First-principles data

Q: What does B2GP-PLYP-D3(BJ)//ωB97X-D3(BJ) give for gaseous Cu(nacnac)(PF3) (name: (N,N'-dimethyl-2,4-pentanediiminato)(trifluorophosphine)copper) (remark: not checked against measurements)?
A: The adiabatic electron affinity is -0.14 eV and the anion vertical detachment energy is 2.58 eV.

Task: estimate the DD-PBE0 on HSE06 geometries result for a Hg_Ge center in argutite (germanium(IV) oxide) (charge 0, spin 1, about D2h symmetry, nucleus: O with 2 Ge at 1.84 to 1.87 Å and 1 Hg at 2.08 Å, 2.08 Å from the atom with the most spin, mean of 4 alike).
Answer: isotropic ¹⁷O hyperfine coupling a -31.9 MHz, axial ¹⁷O hyperfine coupling b (A∥ = a + 2b) -20.3 MHz, quadrupole coupling eQVzz/h of ¹⁷O 9.44 MHz and net spin on the atom (in its Voronoi cell) 0.229 electrons

Task: estimate the harmonic transition-state theory on optB88-vdW//rev-vdW-DF2 result for the dissociation of adsorbed MoO2Br2 into adsorbed MoO2Br and Br on B-precovered Mo(321) (16.2 B atoms per nm²) (1.11 nm² surface supercell) (remark: the same calculation in rev-vdW-DF2 missed its lab check on clean surfaces' barriers; it may split as it lands; the search may have missed a lower arrangement of the layer; may be too fast, as any rise to the separated fragments isn't counted).
Answer: log10 of the forward rate constant in s⁻¹ (200 °C) 8.8, log10 of the forward rate constant in s⁻¹ (300 °C) 9.4 and log10 of the forward rate constant in s⁻¹ (400 °C) 9.9

Q: What does r2SCAN ΔSCF on r2SCAN+rVV10 geometries give for a surface Ti atom (bonded to 8 Si, and to O of the adsorbate; 0.1 Å above the adsorbate-free surface's top heavy atom) beside reacted W(CO)6 (split into C6O5W (on Si and Ti) and O (on Si and Ti)) on bare (001) surface of C54-TiSi2 (adsorption density 0.64 nm⁻²) (remark: its lab check passed, but had no case like this; the thin slab distorts; the surface is metastable, as it has a lower form; its calibration, in a metal, may not carry over; other products may be lower)?
A: The core-level Ti 2p3/2 binding energy (from the Fermi level, calibrated to one measured line) is 453.95 eV.

Task: estimate the vdW-DF2 result for HfCp(NMe2)3 on bare Rh(111) (non-dissociative adsorption, θ = 1.01 nm⁻²) (remark: the same calculation in r2SCAN+rVV10 missed its lab check; partly dissociated, with a bond stretched by over 18%).
Answer: adsorption energy (negative if bound) -1.20 eV

Task: estimate the r2SCAN on HSE06 geometries result for the Mg_Ga-Fe_Ga complex in wurtzite gallium mononitride (charge 0, spin 2, about Cs symmetry, nucleus: Ga with 4 N at 1.94 to 1.99 Å, 3.18 Å from the atom with the most spin, mean of 2 alike) (remark: the isotropic part lacks core polarization; in a test radical the isotropic part was over 25% off the all-electron value).
Answer: isotropic ⁶⁹Ga hyperfine coupling a 12.0 MHz and axial ⁶⁹Ga hyperfine coupling b (A∥ = a + 2b) 0.85 MHz

Q: What does hybrid DFT (HSE06) give for Ni on La's site in hexagonal La2O3 in P-3m1 (charge -1, spin 1, about C3v symmetry, nucleus: O with 5 La at 2.41 to 2.81 Å, 3.56 Å from the atom with the most spin, mean of 3 alike)?
A: The principal ¹⁷O hyperfine value (smallest in size) is -0.01 MHz, the principal ¹⁷O hyperfine value (middle in size) is 0.02 MHz, the principal ¹⁷O hyperfine value (largest in size) is -1.33 MHz and the core-polarization part of the isotropic ¹⁷O hyperfine coupling is 0.21 MHz.

Q: What does LAK ΔSCF on r2SCAN geometries give for an O atom (of a hydroxyl; neighbours Ga at 2.02 Å (which has 5 O), Zn at 2.04 Å (3 O), In at 2.29 Å (6 O); H at 0.974 Å; 0.97 Å from the defect) at interstitial H (charge -1; as a hydroxyl; nearest metals Zn at 2.3 Å, Ga at 2.3 Å, In at 2.5 Å, Ga at 2.8 Å and Ga at 3.0 Å) in a-In–Ga–Zn–O with cation ratio In:Ga:Zn = 1:4:1 (remark: a learned potential made the glass; metals trap two of the electrons, and in HSE06 such forms are almost never as stable as charge +1; without the cell's charged background, about 0.2 eV higher per unit of positive charge)?
A: The core-level O 1s binding-energy shift (relative to its element's mean in the defect-free film) is 1.43 eV.

Task: estimate the DD-PBE0 on HSE06 geometries result for a Cd_C center in cubic diamond (carbon) (charge +1, spin 3/2, about Td symmetry, nucleus: Cd with 12 C at 1.92 to 2.58 Å, part of the defect, 1.92 Å from the atom with the most spin).
Answer: net spin on the atom (in its Voronoi cell) 0.304 electrons

Q: What does r2SCAN-D4/SMD//B3LYP-D4 give for the aqueous cleavage of the Sn-O bond of Sn(OH)3-OIn(OH)2(H2O) (a cluster model of an oxide of In, Ga, Zn or Sn, such as IGZO or ITO) by H2O2 (keeping its O-O bond) (microsolvated by 3 extra waters, 1 mol/L etchant, metal binds the entering ligand first) (remark: this method missed its lab check; the change with temperature is unreliable; the metal has fewer neighbors than in many solids, so may react far more easily than its film; the metal may hold too few waters; ωB97M-V's barriers on metals are below measured ones; forms with a further bridge, which can be much lower, were left out)?
A: The log10 of the Eyring rate per bond in s⁻¹ (80 °C, 1 mol/L of etchant) is 5.1.

Q: What does DFT-LDA give for Ga-Y co-doped wurtzite AlN with 8.33% Ga and 8.33% Y on the cation sites (no applied stress, one quasirandom Al40Ga4Y4N48 supercell, single-domain homogeneous reversal by way of the h-BN-type structure) (remark: not checked against measurements)?
A: The switching barrier is 209.3 meV per formula unit and the energy of the reversed state relative to the start, with the dopants left in place is 2.7 meV per formula unit.

Q: What does rev-vdW-DF2 give for the Br adatom defect in free-standing monolayer MoSe2 (2H phase) (remark: not checked against measurements)?
A: The binding energy of the free neutral atom to the sheet (positive if bound) is 0.96 eV.